The (100) surface of MoSi2-type Zr2Pd (6.6 Å thin film) was studied in r2SCAN meta-GGA, where its work function φ equals 3.35 eV.

Within DFT (PBEsol), the (100) surface of ruthenium nickel silicide (RuNiSi2) [P21, no. 4] (13.7 Å thin film) is found to have a work function φ of 4.45 eV.